Simulation summary

1. a-InZnO (In:Zn = 1:2), O atom (bonded to 3 In and 1 Zn; 3.29 Å from the defect) at interstitial H (charge +1; as a hydroxyl; nearest metals Zn at 2.5 Å, Zn at 2.6 Å, Zn at 2.6 Å, Zn at 2.7 Å and Zn at 2.9 Å): LAK on r²SCAN geometries (remark: such values missed their lab check; a learned potential made the glass) ¹⁷O QCC (C_Q) 1.92 MHz
2. amorphous In-Ga oxide (In:Ga = 1:2), O atom (bonded to 2 In and 2 Ga; to 2 In and 1 Ga without the defect; 3.02 Å from the defect) at an O vacancy (charge +2; the missing O was bonded to 1 In and 2 Ga; nearest metals Ga at 2.1 Å, Ga at 2.2 Å, In at 2.9 Å, In at 3.3 Å and Ga at 3.4 Å): DFT (r2SCAN) (remark: such values missed their lab check; a learned potential made the glass) ¹⁷O QCC (C_Q) 1.89 MHz, asymmetry ηQ of the quadrupole coupling tensor 0.79
3. amorphous 3:2:1 indium-gallium-zinc oxide, O atom (bonded to 3 In and 1 Zn; 2.89 Å from the defect) at interstitial H (charge -1; as H on metal; nearest metals In at 1.8 Å, Ga at 2.4 Å, Ga at 2.9 Å, In at 2.9 Å and Zn at 3.0 Å): LAK on r²SCAN geometries (remark: such values missed their lab check; a learned potential made the glass; usually not the lowest form at this charge) ¹⁷O QCC (C_Q) 4.07 MHz
4. a-InGaO (In:Ga = 3:1), O atom (bonded to 3 In and 1 Ga at 1.93 to 2.27 Å), quenched structure 8, no defects: DFT (r2SCAN) (remark: such values missed their lab check; a learned potential made the glass) ¹⁷O QCC (C_Q) 1.59 MHz, asymmetry ηQ of the quadrupole coupling tensor 0.72
5. a-InGaO (In:Ga = 2:1), O atom (bonded to 3 In; 3.81 Å from the defect) at two interstitial H from a split H2 (charge 0; as one H on metal and a hydroxyl; the metals nearest to either H are In at 1.8 Å, Ga at 2.6 Å, In at 2.7 Å, In at 2.7 Å and In at 2.8 Å): DFT (r2SCAN) (remark: such values missed their lab check; a learned potential made the glass) ¹⁷O QCC (C_Q) 5.20 MHz, asymmetry ηQ of the quadrupole coupling tensor 0.41
6. amorphous In-Ga-Zn oxide (In:Ga:Zn = 3:1:1), O atom (bonded to 2 In and 2 Ga; to 1 In and 3 Ga without the defect; 3.01 Å from the defect) at interstitial H (charge -1; as a hydroxyl; nearest metals Ga at 2.5 Å, In at 2.6 Å, In at 2.6 Å, Ga at 2.6 Å and In at 3.1 Å): LAK on r²SCAN geometries (remark: such values missed their lab check; a learned potential made the glass; metals trap two of the electrons, and in HSE06 such forms are almost never as stable as charge +1) ¹⁷O QCC (C_Q) 1.70 MHz
7. amorphous 2:3:1 indium-gallium-zinc oxide, O atom (bonded to 1 In and 2 Ga; 3.26 Å from the defect) at an O vacancy (charge +2; the missing O was bonded to 2 In, 1 Ga and 1 Zn; nearest metals In at 2.0 Å, Zn at 2.0 Å, In at 2.4 Å, Ga at 2.6 Å and Ga at 3.6 Å): HSE06 on r²SCAN geometries (remark: such values missed their lab check; a learned potential made the glass; the sign means little, as η is near 1) ¹⁷O QCC (C_Q) 3.16 MHz
8. amorphous In-Zn oxide (In:Zn = 2:1), O atom (bonded to 3 In and 1 Zn; 3.11 Å from the defect) at interstitial H (charge -1; as H on metal; nearest metals Zn at 1.6 Å, Zn at 2.4 Å, In at 2.7 Å, In at 3.3 Å and In at 3.4 Å): HSE06 on r²SCAN geometries (remark: such values missed their lab check; a learned potential made the glass; usually not the lowest form at this charge) ¹⁷O QCC (C_Q) 2.88 MHz
9. a-GaZnO (Ga:Zn = 1:1), O atom (bonded to 1 Ga and 2 Zn at 1.82 to 1.95 Å) (the 3rd highest in coupling of 3 such), quenched structure 5, no defects: DFT (r2SCAN) (remark: such values missed their lab check; a learned potential made the glass) ¹⁷O QCC (C_Q) 3.96 MHz, asymmetry ηQ of the quadrupole coupling tensor 0.06
10. am-In2O3, O atom (bonded to 3 In at 2.07 to 2.21 Å), quenched structure 6, no defects: DFT (r2SCAN) (remark: such values missed their lab check; a learned potential made the glass) ¹⁷O QCC (C_Q) 3.28 MHz, asymmetry ηQ of the quadrupole coupling tensor 0.48
11. a-GaZnO (Ga:Zn = 1:2), O atom (bonded to 2 Ga and 1 Zn at 1.80 to 2.07 Å), quenched structure 3, no defects: HSE06 on r²SCAN geometries (remark: such values missed their lab check; a learned potential made the glass) ¹⁷O QCC (C_Q) 4.95 MHz
12. amorphous In-Ga-Zn oxide (In:Ga:Zn = 1:3:2), O atom (bonded to 2 In, 1 Ga and 1 Zn; 3.46 Å from the defect) at an O vacancy holding one H (charge +1; as H on metal; the missing O was bonded to 2 In and 1 Ga; nearest metals In at 1.9 Å, In at 2.1 Å, Ga at 2.8 Å, Zn at 3.3 Å and Ga at 3.4 Å): HSE06 on r²SCAN geometries (remark: such values missed their lab check; a learned potential made the glass) ¹⁷O QCC (C_Q) -2.96 MHz
13. a-GaZnO (Ga:Zn = 2:1), O atom (bonded to 1 Ga and 2 Zn; 2.84 Å from the defect) at an O vacancy holding one H (charge +1; as H on metal; the missing O was bonded to 2 Ga and 1 Zn; nearest metals Ga at 1.9 Å, Zn at 2.0 Å, Ga at 2.5 Å, Ga at 2.5 Å and Zn at 3.5 Å): HSE06 on r²SCAN geometries (remark: such values missed their lab check; a learned potential made the glass; includes a lasting rearrangement of the glass) ¹⁷O QCC (C_Q) -4.15 MHz
14. a-InGaO (In:Ga = 1:1), O atom (bonded to 3 In and 1 Ga; 3.17 Å from the defect) at interstitial H (charge -1; as H on metal; nearest metals In at 1.8 Å, In at 2.1 Å, Ga at 2.7 Å, In at 3.2 Å and Ga at 3.4 Å): LAK on r²SCAN geometries (remark: such values missed their lab check; a learned potential made the glass; usually not the lowest form at this charge; includes a lasting rearrangement of the glass) ¹⁷O QCC (C_Q) 2.26 MHz
15. a-InZnO (In:Zn = 5:1), O atom (bonded to 3 In and 2 Zn; 3.97 Å from the defect) at two interstitial H from a split H2 (charge 0; as one H on metal and a hydroxyl; the metals nearest to either H are In at 1.8 Å, Zn at 2.3 Å, In at 2.6 Å, In at 2.8 Å and In at 3.2 Å): DFT (r2SCAN) (remark: such values missed their lab check; a learned potential made the glass) ¹⁷O QCC (C_Q) 1.82 MHz, asymmetry ηQ of the quadrupole coupling tensor 0.53
16. amorphous Ga-Zn oxide (Ga:Zn = 5:1), O atom (bonded to 2 Ga and 1 Zn; 3.48 Å from the defect) at an O vacancy (charge 0; the missing O was bonded to 3 Ga and 1 Zn; nearest metals Ga at 1.6 Å, Ga at 1.8 Å, Ga at 2.1 Å, Zn at 2.7 Å and Ga at 3.5 Å): LAK on r²SCAN geometries (remark: such values missed their lab check; a learned potential made the glass) ¹⁷O QCC (C_Q) 5.91 MHz